Q: What does DFT-r2SCAN give for α-CsSO2F (Pnma)?
A: The electron effective mass mn* (density of states) is 8.5 m₀, the 300 K effective density of conduction-band states NC is 6.2e+20 cm⁻³, the energy separation to the next conduction band is 0.00 eV, the hole effective mass mp* is 8.3 m₀, the DOS effective mass m*_DOS (holes) is 8.0 m₀ and the effective density of states in the valence band at 300 K is 5.6e+20 cm⁻³.

Task: estimate the DFT-r2SCAN result for YZrRh (Pnma).
Answer: bare Drude plasma energy 2.57 eV, lowest bare plasma energy over all polarisations 2.16 eV, lowest plasmon energy 12.96 eV, percentage of solar radiation absorbed by an opaque slab 48 %, visible light transmittance of a 10 nm film 30 % and width of the hyperbolic frequency range 0.00 eV

Q: What does DFT-r2SCAN give for Ru2Si (Pnma)?
A: The ε2^inter(3 eV) is 20 and the ε2^inter(5 eV) is 8.8.

Q: What does DFT-r2SCAN give for ZrTiNb4 (P2/m)?
A: The C46 is 8.6 GPa.